Task: estimate the r²SCAN molecular dynamics result for the recoil ejection of GeO from the surface of bare p(2×2) buckled-dimer (100) surface of germanium modified by adding 1.6 oxygen atoms per square nanometer (kick along the outward normal to the group GeO as a whole with ligands that it shared with its neighbours, which has 3 Ge-Ge, 1 Ge-O and 1 O-Ge bonds to the surface and whose Ge lies 0.82 Å below the highest atom, 1.28 nm² cell at 0 K, one trajectory after a recoil of 6.565 eV).
Answer: max atomic displacement (slab atoms, at the time of GeO escape) 0.57 angstrom

Q: What does harmonic transition-state theory on r²SCAN+rVV10//rev-vdW-DF2 give for the surface reaction Ru(CO)$_5$_ads → Ru(CO)$_4$_ads + CO_ads over Ru(0001) (remark: the same calculation in rev-vdW-DF2 missed its lab check on barriers; it probably has a faster way to split)?
A: The log10 of the reaction probability per gas-surface collision at 300 °C is 0.0.

Q: What does HSE06 ΔSCF on r²SCAN geometries give for an In atom (neighbours O at 2.03, 2.18, 2.22, 2.24, 2.24 and 2.32 Å; nearest metal In at 3.19 Å; 2.56 Å from the defect) at interstitial H (charge +1; as a hydroxyl; nearest metals Zn at 2.5 Å, In at 2.6 Å, In at 2.7 Å, In at 2.9 Å and In at 3.1 Å) in amorphous oxide of In and Zn in the atomic ratio 5:1 (remark: not checked against measurements; a learned potential made the glass; without the cell's charged background, about 0.2 eV higher per unit of positive charge)?
A: The ΔE$_B$(In 3d) with respect to the pristine-film In average is -0.18 eV.

Task: estimate the r2SCAN result for Y on the Zr site adjacent to N on the O site (Y$_\text{Zr}$–N$_\text{O}$) in ordered Hf$_{0.5}$Zr$_{0.5}$O$_2$ (#7) (polar orthorhombic phase, Hf and Zr in alternate (001) planes, charge +3, at a 3-fold site of O, C1 symmetry, local vibrational mode: the highest of 2, mainly a stretch of O-N) (remark: its lab check passed, but had no case like this).
Answer: harmonic wavenumber shift Δν for ¹⁵N-for-¹⁴N substitution at the defect's nitrogen atom -21.5 1/cm and harmonic wavenumber shift Δν for ¹⁸O-for-¹⁶O substitution at one oxygen atom 1.34 Å from the defect's nitrogen -21.4 1/cm

Task: estimate the r²SCAN with a full core hole result for an O atom (of a hydroxyl; neighbours Zn at 1.91 Å (which has 4 O), In at 2.18 Å (6 O); H at 0.973 Å; 0.97 Å from the defect) at interstitial H (charge +1; as a hydroxyl; nearest metals Zn at 2.4 Å, Ga at 2.6 Å, In at 2.7 Å, Ga at 2.9 Å and Ga at 3.3 Å) in a-In–Ga–Zn–O with cation ratio In:Ga:Zn = 1:4:1 (1 eV broadening, energy scale calibrated to ZnO's measured peak) (remark: not checked against measurements; a learned potential made the glass).
Answer: O K-edge XANES peak height (absolute cross section, peak 1 of 2) 1.26 Mb and peak absorption cross section at the oxygen K edge (2nd peak out of 2) 1.09 Mb

Q: What does PBEsol give for the band of the torsion of OH bonded to Si (2 modes per cell) at the reacting site before the step O-H* + MoO2Cl2 → O-MoO2Cl* + HCl on Si(111) slab bearing a single chemisorbed OH on every top-layer atom (1.2 nm² cell) (remark: an idealized termination; less sure, as it couples to atoms that were held)?
A: The harmonic freq. (intensity-weighted avg.) is 323 1/cm.

Task: estimate the HSE06 on r²SCAN geometries result for GaSb (F-43m) with Se on 6.25% of the Sb sites (1.1×10²¹ cm⁻³) (periodic array of neutral dopants, at the undoped r2SCAN+rVV10 lattice, no spin-orbit coupling) (remark: not checked against measurements).
Answer: VBM energy of the doped crystal relative to the pristine VBM, after alignment at the host cores -0.137 eV, unfolded weight at the valence band edge E$_v$ 94 %, Se contribution to the valence band maximum 2.2 %, doping-induced conduction band edge shift (aligned at the host cores) -0.417 eV, band-unfolding weight of the CBM state 83 % and CBM weight on Se 4.3 %

Task: estimate the r²SCAN + T-matrix and Boltzmann transport result for a Mg interstitial (Mg$_\text{i}$) in diamond (carbon) (charge -2, no free-carrier scattering, 1e20 defects/cm³) (remark: this method missed its lab check on dopants that give free carriers).
Answer: lattice thermal conductivity κ$_L$ at room temperature with the defect modeled as a massless force-constant perturbation 524 W m-1 K-1

Task: estimate the r²SCAN+rVV10 result for the reaction O(surface) + F2(g) → 2 F(surface) + 1/2 O2(g) on rearranged form of fluorinated wurtzite ZnO(10-10), with F, after replacing 2.2 O per nm² by 2 F each (1.34 nm² cell) (remark: not checked against measurements; a rebuilt layer, which a real surface needn't reach).
Answer: avg. reaction energy, zero to current coverage -4.30 eV

Task: estimate the r²SCAN+rVV10 result for Ti-doped polar orthorhombic Hf$_{0.5}$Zr$_{0.5}$O$_2$ (Pca2₁) with Ti on 12.5% of cation sites ((001) film at -2% biaxial strain, one quasi-random Hf14Zr14Ti4O64 cell).
Answer: average effective coordination number of Ti 6.3, mean Ti bond length 2.017 angstrom, average effective coordination number of Hf 6.8, mean Hf bond length 2.113 angstrom, average effective coordination number of Zr 6.8 and mean Zr bond length 2.125 angstrom

Q: What does r²SCAN molecular dynamics give for the recoil ejection of HfCl from the surface of ($\bar{1}$11) surface of monoclinic HfO$_2$, originally clean, then Cl-substituted (O replaced by 2 Cl, 3.1 per nm²) (kick along the outward normal to the group HfCl as a whole with ligands that it shared with its neighbours, which has 4 Hf-O, 1 Hf-Cl and 1 Cl-Hf bonds to the surface and whose Hf lies 2.33 Å below the highest atom, 1.31 nm² cell at 0 K, one trajectory after a recoil of 25.31 eV, the departing fragment being the kicked atoms with any ligands that hung on them, less any that have broken away)?
A: The peak retarding force on the leaving fragment is 6.73 eV/Å and the height of the departing fragment above its starting position at the greatest restoring force is 0.95 angstrom.

Task: estimate the HSE06 on r²SCAN geometries result for silver interstitial in hydrogenated silicon nitride glass (SiN:H), 20 at.% hydrogen (charge +1, mean over cells) (remark: not checked against measurements; the glass is a bond-switching model; the guest binds to a flaw of the glass in some cells).
Answer: overall barrier to travel 10 Å from the most stable position 1.12 eV

Q: What does ωB97M-V/SMD//B3LYP-D4 give for HF-assisted peracetic acid oxidation of the Si–H bond in Si(SiH$_3$)F$_2$-H in water (Si cluster model) (3 further explicit waters, etchant at 1 mol/L, its parts already together, multistep oxidation) (remark: this method missed its lab check)?
A: The E$_{elec}$(RC) rel. to isolated reactants is -31.1 kJ/mol, the E$_{el}$(TS1) − E$_{el}$(separated reactants) for Si–O bond formation with 3 H transfers is -12.7 kJ/mol, the relative electronic energy of the adduct intermediate (separated reactants set to zero) is -21.8 kJ/mol, the ΔE$_{el}$ of the second saddle point vs. separated reactants, H-O forms, Si-H breaks, O-O breaks and H transfer is 28.7 kJ/mol and the E$_{elec}$(PC) rel. to isolated reactants is -505.8 kJ/mol.

Q: What does HSE06 ΔSCF on r²SCAN+rVV10 geometries give for a surface Al atom (bonded to 5 O, and to S of the adsorbate; level with the adsorbate-free surface's top heavy atom) beside reacted H2S (split into SH (on Al) and H (on O)) on clean α-Al$_2$O$_3$(1$\bar{1}$02) (coverage 0.82 per nm²) (remark: its lab check passed, but had no case like this; other products may be lower)?
A: The Al 2p3/2 binding energy shift relative to the substrate peak is -0.13 eV.

Task: estimate the harmonic transition-state theory on optB88-vdW//rev-vdW-DF2 result for the reaction ScCp3* → ScCp2* + (Cp)* on Al/Sc-terminated Al3Sc(111) precovered with 10.3 Sc per nm² (2.03 nm² cell) (remark: the same calculation in rev-vdW-DF2 missed its lab check on clean surfaces' barriers; an adsorbed state may be short-lived; it may split as it lands; the program warned about an electronic state; only an estimate, as no saddle converged; may be too fast, as any rise to the separated fragments isn't counted).
Answer: log10 of the forward rate constant in s⁻¹ at 200 °C 8.8, log10 of the forward rate constant in s⁻¹ at 300 °C 9.7 and log10 of the forward rate constant in s⁻¹ at 400 °C 10.2

Task: estimate the r²SCAN+rVV10//rev-vdW-DF2 result for Ni(CO)$_4$* on CH$_3$-precovered Ni-terminated δ-Ni$_2$Si(100) (cell axes ordered b < a < c, 5.7 CH$_3$ per nm²) (1.05 nm² cell) (remark: the same calculation in rev-vdW-DF2 missed its lab check on clean surfaces; the layer rearranges into a higher form than its reference, and a lower one may exist; it may split as it lands; an adsorbed state may be short-lived).
Answer: shift in adsorption energy vs. the clean surface (positive if weaker) 0.66 eV

Q: What does binary-encounter-Bethe (BEB) theory on Hartree-Fock orbitals with an ωB97M-V threshold give for gaseous SnF(hmds) (name: (bis(trimethylsilyl)amido)fluorotin) (remark: not checked against measurements)?
A: The electron-impact TICS at 10 eV is 0.239 Å², the electron-impact TICS at 12 eV is 1.02 Å², the electron-impact TICS at 15 eV is 3.38 Å², the electron-impact TICS at 20 eV is 10.1 Å², the electron-impact TICS at 30 eV is 19.7 Å² and the electron-impact TICS at 50 eV is 27.6 Å².

Task: estimate the ωB97X-D3(BJ) result for the reactant complex of the gas-phase protolysis TaH3Cp2 + CH3CH2OH → TaH2(CH3CH2O)Cp2 + H2 (singlet).
Answer: entropy change from the isolated reactants at 298 K and 1 bar -146.8 J/(mol K) and Hirshfeld group charge Q of the atoms originating from the first reactant 0.04 e

Q: What does HISS give for N on Si's site near the interface of SiO2 on Si0.75Ge0.25(001) strained to Si (3.8 Å into the Si0.75Ge0.25 from interface 1) (remark: one site in one model; one charge is only metastable; the same calculation in HSE06 missed its lab check)?
A: The (+1/0) charge transition level above the VBM of Si$_{0.75}$Ge$_{0.25}$ is -0.15 eV.

Task: estimate the r2SCAN result for P on the Si site adjacent to Hf on the Si site (P$_\text{Si}$–Hf$_\text{Si}$) in beta-trisilicon tetranitride (#176) (charge -1).
Answer: N Bader charge (one atom, 1.1 Å from the defect center) -2.11 e, N Bader charge (one atom, 1.9 Å from the defect center) -2.18 e, average net Bader charge of 2 nitrogen atoms at a distance of 2.2 Å from the defect centre -2.24 e, Si Bader charge (one atom, 2.8 Å from the defect center) 3.09 e, average net Bader charge of 2 silicon atoms at a distance of 3.0 Å from the defect centre 3.08 e and average net Bader charge of 2 silicon atoms at a distance of 3.2 Å from the defect centre 3.08 e

Q: What does PBEsol give for vacancy-assisted diffusion of substitutional Si on B sites in cubic boron monoarsenide (#216) (path: the lowest for long-range travel, charge -2) (remark: not checked against measurements)?
A: The lowest eigenvalue of the saddle-point elastic dipole tensor relative to the orientation-averaged ground state (positive for lattice expansion) is -4.0 eV, the middle principal value of the elastic dipole difference between the transition state and the orientational average of the ground state, positive for expansion is 1.0 eV and the maximum eigenvalue of the elastic dipole difference P$_{saddle}$ − ⟨P$_{gs}$⟩, with ⟨ ⟩ the average over orientations (positive = expansive) is 8.7 eV.

Q: What does r²SCAN+rVV10 give for the band of the C-H stretch of CH3 bonded to Si and W (mixed with the antisymmetric C-H stretch of CH3 bonded to N; the higher in wavenumber of 2 such; 2 modes per cell) at the reacting site after the step SiMe3(NMe2) → SiMe3* + NMe2* on clean W(110) (1.1 nm² cell) (remark: the product may have lower forms)?
A: The average length of the stretching bonds is 1.094 angstrom, the Cartesian force constant of the bonded pair projected onto the bond axis is 30.2 eV/Å² and the weight of the assigned motion in the band is 76 %.

Task: estimate the PBEsol result for the band of the bend of OH bonded to Ga and In (one mode per cell) at the reacting site before the step O-Si(SiCl3)Cl2* + H2O → O-Si(SiCl3)Cl(OH)* + HCl (earlier: Si2Cl6 binds at O-H and loses Cl as HCl; SiCl3 = trichlorosilyl) on OH-terminated amorphous InGaZnO$_4$ (6.9 OH nm⁻²) (1.2 nm² cell) (remark: such values missed their lab check in r2SCAN+rVV10; one small patch, and a learned potential made the glass).
Answer: harmonic wavenumber 961 1/cm

Task: estimate the rev-vdW-DF2 result for an AbC BcA-stacked parallel bilayer of CdI$_2$-structured ZnCl$_2$ on PtS$_2$ (sites lettered from the bottom, anions in capitals, strained to a common lattice) (remark: not checked against measurements).
Answer: interlayer sliding energy measured from the AbC AbC registry 1.47 meV per unit cell, distance from the top atomic plane of the lower layer to the bottom atomic plane of the upper layer 3.069 angstrom, potential step ΔV (upper minus lower vacuum) 142.6 mV, rigid-layer shear (C) mode frequency 16.4 1/cm and LB mode frequency (rigid-layer approximation) 32.8 1/cm